DFT results

We ran r2SCAN on half-Heusler YNiBi (at 4 GPa) and found that its calculated minimum direct band gap is 1.190 eV.

When TaAu5 (#12) (biaxially strained by +3% in the (001) plane) is calculated with LDA (VWN), the density of states within about 0.2 eV of the Fermi energy is 0.532 states/eV per atom.

When Rb2HfCl2I4 (#12) (under uniaxial strain of +1% in the [100] direction, other dimensions fixed) is calculated with PBEsol (remark: without LO-TO splitting), the top zone-centre optical mode is 289 cm^-1.

When HfZr2Cu (#123) (biaxially strained by +1.6% in the (001) plane) is calculated with r2SCAN, the cell volume per atom is 20.2 Å³/atom.

When ordered Sn0.25Ge1.75Pb (#156) is calculated with PBEsol, the calculated bandgap is 0.00 eV.

When ditantalum carbide (Ta2C) (#162) is calculated with rVV10, the density of states within about 0.2 eV of the Fermi energy is 0.368 states/eV per atom.

We ran r2SCAN on PbSi3C3Sn (Pm) and found that its cell volume per atom is 16.0 Å³/atom.

When AgPb2Br5 (#15) is calculated with LDA (remark: doubtful: it includes the strain energy of another functional's geometry), the ΔHf is -1.05 eV atom⁻¹.

When AgBaOH (P4/nmm) is calculated with PBEsol, the cell volume per atom is 15.5 Å³/atom.

We ran PBEsol on CoPtCu (Imm2) and found that its cell volume per atom is 12.4 Å³/atom.

We ran r²SCAN+rVV10 on Sn2As2Te5 (P-3m1) and found that its lattice parameter a is 4.227 Å, its length of lattice vector c is 17.29 Å, its ρ_calc is 6.364 g/cm³, its average nearest-neighbor distance is 2.975 Å, its shortest Te nearest-neighbour distance is 2.845 Å and its distance from Te to its farthest first-shell neighbor is 3.129 Å.

When ZnAl2SiN4 (I-42m) is calculated with GW (G₀W₀@r²SCAN), the calculated bandgap is 4.90 eV.